First-principles data

According to WC, Sr4HfGe3O12 [P-1, No. 2] (remark: doubtful: it includes the strain energy of another functional's geometry) has a formation enthalpy of -2.7 eV per atom.

At the PBEsol level, AgBiO2 [C2/m, No. 12] shows a formation enthalpy of -0.8 eV per atom.